Calculated properties

According to r2SCAN+rVV10, a surface O atom (bonded to 2 Al, and to O of the adsorbate; level with the adsorbate-free surface's top heavy atom) beside adsorbed atomic O on clean surface of Al2O3 in the amorphous phase (coverage = 0.90/nm2) (remark: one small patch, and a learned potential made the glass) has a shortest O–Al bond length of 1.80 Å, a longest O–Al bond of 1.87 Å and an oxygen–oxygen bond length to the adsorbed species of 1.55 Å.